Computed values

crystal  space group  system  theory  result  measured
wurtzite GaN  -  at 4 GPa  PBEsol  lowest zone-centre optic mode frequency (negative when imaginary) 136.2 cm⁻¹; average high-frequency dielectric constant 5.727; polarization-averaged long-wavelength refractive index 2.393; birefringence Δn (ne − no) 0.037  GaN (P63mc) at ambient pressure: electronic permittivity = 5.35; GaN (wurtzite, P63mc) at ambient pressure: refractive index = 2.35 (at 1000 nm)
La2BeAs2Te  No. 187  -  HSE06  calculated E_gap 1.76 eV  -
SnSi5Ge6  No. 156  -  r2SCAN  E_form 0.07 eV per atom  -
HfZrNbN3  I4mm  +0.8% biaxial strain in the (001) plane  PBEsol  V/N 11.4 Å3/atom  -
chalcopyrite CuGaTe2  I-42d  -  PBEsol  V/N 26.8 Å3/atom  -
B2 IrAl  Pm-3m  at 2 GPa  PET-OMAD-S (machine-learned potential)  V/N 13.2 Å3/atom  -
PdZnO2  No. 53  -1% biaxial strain in the (010) plane  PBE  average electron effective mass 0.53 m_0  -
NiFeMn  No. 156  -2.25% uniaxial strain along [0001]  PET-OMat-S (machine-learned potential)  V/N 10.5 Å3/atom  -